Q: What does DFT-PBE give for a neutral oxygen vacancy (V_O) (site 2 of 4) in lithium titanium oxide (Li3Ti8O16) (space group P-4m2) (27-atom supercell)?
A: The density of states within about 0.4 eV of the Fermi level is 0.379 states/eV per atom.

Task: estimate the r2SCAN+D4 result for hcp In (space group P63/mmc).
Answer: density of states within about 0.4 eV of the Fermi level 0.455 states/eV per atom

Q: What does PW91 give for SnGeSb2 (space group R3m) (remark: doubtful)?
A: The density of states within about 0.4 eV of the Fermi level is 0.351 states/eV per atom.

Task: estimate the DFT-PBEsol result for chromium titanium nitride (CrTiN2) (space group R-3m).
Answer: density of states within about 0.4 eV of the Fermi level 0.410 states/eV per atom, spin polarisation near the Fermi level -6.24 % and largest spin moment on one atom 1.892 μB

Task: estimate the LAK result for a substitutional silver impurity at the rhenium site (Ag_Re) in rhenium carbide (Re2C) (space group P6_3/mmc) (6.25% Ag substitution).
Answer: density of states within about 0.4 eV of the Fermi level 0.329 states/eV per atom

Task: estimate the DFT-PBE result for a substitutional magnesium impurity at the phosphorus site (Mg_P) (4-fold site) in a sheet of PTaC2 (1 out of 8).
Answer: density of states within about 0.4 eV of the Fermi level 0.283 states/eV per atom

Task: estimate the DFT-PBE result for Ta6CN2 (space group P-31m).
Answer: density of states within about 0.4 eV of the Fermi level 0.332 states/eV per atom

Task: estimate the DFT-PBE result for a neutral Nb-on-Ta antisite (6-fold site) in Ta2NbN3 (space group P-6) (36-atom cell).
Answer: density of states within about 0.4 eV of the Fermi level 0.123 states/eV per atom